amorphous InGaZnO4 with a low mass density of 5.53 g cm⁻³, In atom (neighbours O at 2.01, 2.14 and 2.23 Å; nearest metal Zn at 2.61 Å; 2.96 Å from the defect) with the most spin in its sphere at an O vacancy holding one H (charge 0; as H on metal; the missing O was bonded to 3 In and 1 Ga; nearest metals Ga at 1.9 Å, In at 2.6 Å, In at 2.6 Å, In at 3.2 Å and Ga at 3.2 Å) | r²SCAN (remark: not checked against measurements; a learned potential made the glass; this method's Ga and In couplings were 30 to 70% too small in two measured radicals; the isotropic part lacks core polarization; this form is never the stable one in HSE06) | A_iso(¹¹⁵In) 4494 MHz | A_min(¹¹⁵In) (hyperfine principal value of smallest magnitude) 4396 MHz | middle eigenvalue of the In-115 hyperfine matrix (ordered by magnitude) 4401 MHz | A_max(¹¹⁵In) (hyperfine principal value of largest magnitude) 4684 MHz